Calculated properties

## (010) Bi3SbTe6 surface (P2_1/m), 8.6-Å-thick slab
DFT (PBEsol) results
mean NN distance: 2.895 Å
slab thickness between the outermost nuclei: 7.076 Å
min. internuclear distance: 2.815 Å

## GdFe2 (Fd-3m)
PBEsol+DMFT results
maximum dynamically screened moment of a d shell in the paramagnetic state: 1.186 μ_B
highest instantaneous on-site magnetic moment of the d electrons: 2.102 μ_B